crystal & method & interface distance d_int [Å] \\
\hline
Pt(111) on Sr-ended SrHfO3(010) (orthorhombic perovskite structure) & r²SCAN+rVV10 & 2.47 \\
Bi(0001) on SnO(001) (litharge structure) & r²SCAN+rVV10 & 3.08 \\
film of V (110) on MgO (001) & r²SCAN+rVV10 & 2.32 \\
film of Au (111) on LiTaO3 (10−10) & r²SCAN+rVV10 & 2.19 \\
film of Pd (001) on Bi2O3 (−101) & r²SCAN+rVV10 & 2.15 \\
CuPd(110) on ZnF2(110) (rutile structure) & r²SCAN+rVV10 & 1.90 \\
film of Sb (0001) on LaOBr (001) & r²SCAN+rVV10 & 3.81 \\
Pt(001) on ScPO4(100) (zircon structure) & r²SCAN+rVV10 & 2.01 \\
Cr(110) on ZrSiO4(101) (zircon structure) & r²SCAN+rVV10 & 1.95 \\
film of Ag (111) on Na2O (110) & r²SCAN+rVV10 & 2.53 \\
film of Mo (110) on LaAlO3 (10−14) & r²SCAN+rVV10 & 1.66 \\
film of Pb (111) on polar orthorhombic hafnia-type HfO2 (110) & r²SCAN+rVV10 & 2.62 \\